First-principles data

Crystal & Case & Method & Remark & Bader charge of Ca [e] & Spin moment of the whole cell (N↑ − N↓) [μB] \\
\hline
Ca dissolved interstitially in amorphous silicon nitride SiN:H with 20% H & charge +2, mean over cells' lowest sites & DFT (r2SCAN) & the glass is a bond-switching model; the guest binds to a flaw of the glass in some cells & 1.62 & 0 \\